Calculations on a neutral Sn atom on Ga's site in hydrogen-terminated GaN(000-1) surface (fractional H surface coverage 0.75, slab supercell with 1.05 nm² surface area per side) with r2SCAN+rVV10 (remark: this method missed its lab check; the polar slab has an unscreened field) yield a total-energy difference E_2nd layer − E_6th layer of -0.01 eV and a segregation energy to the 4th atomic layer from the 6th (negative = energetically favored) of -0.13 eV.